First-principles data

Crystal & Space group & Theory & Calculated energy band gap [eV] \\
\hline
Hf1 Se1 Ta1 Te3 & Pm & rVV10 & 0.0 \\